Calculated properties

PBEsol (partly with r2SCAN force constants) + T-matrix and Boltzmann transport run on bixbyite indium oxide [No. 206], La_In, C2 site of the In sublattice, net charge +2, ignoring scattering by free electrons and holes (remark: the same calculation in r2SCAN missed its lab check on dopants that give free carriers; the defect's scattering is probably a little low; rough, as an atom is too loosely held to be harmonic) finished: lattice thermal conductivity at 300 K (1e17 defects/cm³) = 12.8 W/(m K), lattice thermal conductivity at 300 K (1e18 defects/cm³) = 12.6 W/(m K), lattice thermal conductivity at 300 K (1e19 defects/cm³) = 11.4 W/(m K), lattice thermal conductivity at 300 K (1e20 defects/cm³) = 7.35 W/(m K)
HSE06 on r2SCAN geometries run on interstitial Rh in amorphous Ga2O3, q = +2 e, Fermi level in mid-gap, arithmetic mean over the global-minimum sites of the cells (remark: not checked against measurements; a learned potential made the glass) finished: solution energy (against a free Rh atom) = -4.80 eV
PBEsol ΔSCF on r2SCAN+rVV10 geometries run on α-cristobalite SiO2(101) with 4.9 OCH3 per nm², surface O atom (bonded to C and Si, and to Al of the adsorbate; 0.9 Å below the adsorbate-free surface's top heavy atom) beside reacted AlMe3 (split into C2H6Al (on O) and C2H6 (with CH3 from the slab, with no bond to the surface)), coverage 0.61 per nm² (remark: its lab check passed, but had no case like this; other products may be lower) finished: core-level O 1s binding energy (from the vacuum level of the adsorbate-free surface, calibrated to one measured line) = 538.29 eV, core-level O 1s binding-energy shift (relative to the substrate's own line) = 1.43 eV
DFT (r2SCAN) run on amorphous Ga-Zn oxide (Ga:Zn = 1:1), Ga atom (neighbours O at 1.93, 1.94, 1.99 and 2.11 Å; H at 1.55 Å; nearest metal Ga at 2.83 Å; 1.55 Å from the defect) at interstitial H (charge -1; as H on metal; nearest metals Ga at 1.5 Å, Zn at 2.1 Å, Ga at 2.7 Å, Zn at 2.9 Å and Ga at 3.1 Å) (remark: not checked against measurements; a learned potential made the glass; usually not the lowest form at this charge; without the cell's charged background, about 0.2 eV higher per unit of positive charge; with the core hole its sign may differ) finished: initial-state Ga 1s binding-energy shift (relative to its element's mean in the defect-free film) = -0.23 eV, initial-state Ga 1s binding-energy shift (relative to the same atom without the defect) = -0.56 eV
HSE06-D3(BJ)//r2SCAN+rVV10 run on GaN(10-10) with all outermost Ga and N atoms singly capped by F and H respectively, etch step *Ga + *NH + HCl(g) + H2O(g) → *Ga-Cl + *NH-H + H2O(g) (HCl splitting its H-Cl bond over Ga and NH, with H2O as the proton's relay), 0.99 nm² surface cell (remark: the product has a lower form) finished: theoretical gap of the thin slab with its surface states (after the step, with any gaseous product gone) = 3.86 eV, highest occupied level of the slab (after the step, with any gaseous product gone, relative to vacuum) = -8.88 eV, lowest unoccupied level of the slab (after the step, with any gaseous product gone, relative to vacuum) = -5.02 eV
DD-PBE0 on HSE06 geometries run on monoclinic HfO2 [P21/c], Ti on Hf's site next to interstitial Li, charge 0, spin 1/2, about C1 symmetry, nucleus: O with 1 Li at 2.07 Å, 3 Hf at 2.17 to 2.25 Å and 1 Ti at 2.24 Å, 2.24 Å from the atom with the most spin finished: isotropic ¹⁷O hyperfine coupling a = 1.88 MHz, axial ¹⁷O hyperfine coupling b (A∥ = a + 2b) = -1.95 MHz, quadrupole coupling eQVzz/h of ¹⁷O = 0.84 MHz, net spin on the atom (in its Voronoi cell) = 0.012 electrons
r2SCAN ΔSCF on r2SCAN+rVV10 geometries run on hydroxylated α-Al2O3(0001) surface with 15.3 bridging OH groups per nm², O atom (bonded to C and Zr; one of 4 alike) of intact adsorbed Zr(OMe)4, coverage = 0.73/nm2 (remark: its lab check passed, but had no case like this) finished: core-level O 1s binding energy (from the vacuum level of the adsorbate-free surface, calibrated to one measured line) = 534.79 eV, core-level O 1s binding-energy shift (relative to the substrate's own line) = 0.55 eV, initial-state part of the O 1s shift (relative to the substrate's own line) = 0.40 eV, final-state (screening) part of the O 1s shift (relative to the substrate's own line) = 0.15 eV
ωB97X-D3(BJ) run on gas-phase formation of SiH(CH3)(OCH3)2 and CH4 from SiH(CH3)2(OCH3) and CH3OH by protonolysis finished: Si-C distance (reacting bond in the first reactant) = 1.87 Å, Si-C Mayer bond order (reacting bond in the first reactant) = 1.11, Hirshfeld charge on the Si in the first reactant = 0.41 e, H-O distance (reacting bond in the second reactant) = 0.96 Å, H-O Mayer bond order (reacting bond in the second reactant) = 0.98
DFT (PBEsol) run on single W adatom on Ru(0001) with 0.25 ML Zn substituted into the top layer (remark: the added element's arrangement is assumed) finished: distance to the nearest Ru atom (at its lowest site) = 2.33 Å, height above the clean surface's outermost atom (at its lowest site) = 1.42 Å, Bader charge (at its lowest site) = 0.46 e, magnitude of its Hirshfeld spin moment (at its lowest site) = 0.00 μB
PBEsol ΔSCF on HSE06 geometries run on non-crystalline HfO2 layer over a non-crystalline In2O3 underlayer, Hf atom (bonded to 6 O at 2.03 to 2.36 Å; 3.1 Å from the defect's centre; 0.5 Å into the amorphous HfO2 from the interface) at an O vacancy with added N (charge +4; spin moment 1 μB; 0.3 Å into the amorphous In2O3 from the interface) in a stack (remark: atoms' shifts narrowly missed their lab check; one small model of the interface; includes a wider rearrangement of the stack; atoms move off their sites; the frozen core made Hf's shifts 21% too large in test molecules) finished: initial-state part of the Hf 4f shift (relative to the same atom without the defect) = 0.61 eV, final-state (screening) part of the Hf 4f shift (relative to the same atom without the defect) = -0.05 eV
rev-vdW-DF2 run on atomic H adsorbed on Si-terminated PtSi(011) (axes b < a < c) precovered with 4.4 PF3 per nm², surface cell area 1.58 nm² (remark: the surface itself rearranges; the layer rearranges into a lower form than its reference; the layer has a lower arrangement that the search missed; the search may have missed a lower arrangement of the layer) finished: net Bader charge on the adsorbate = -0.62 e, work function change on adsorption = 0.00 eV, highest harmonic wavenumber of the adsorbate = 2076 cm-1
hybrid DFT (HSE06) run on cubic magnesium oxide [No. 225], (N_O + Li_Mg) complex, ground-state configuration in each charge state (remark: the supercell may bias an open shell's anisotropy; not checked against measurements) finished: lowest principal value of the elastic dipole (positive if it expands the crystal) (charge 0) = -0.2 eV, middle principal value of the elastic dipole (positive if it expands the crystal) (charge 0) = 2.3 eV, highest principal value of the elastic dipole (positive if it expands the crystal) (charge 0) = 6.4 eV